Ti₅GaSb₃ (P6₃/mcm)
functional: r2SCAN
formation energy per atom: -0.62 eV per atom

Ga₂TeSe₂ (I4₁md)
functional: r²SCAN+rVV10
formation energy per atom: -0.59 eV per atom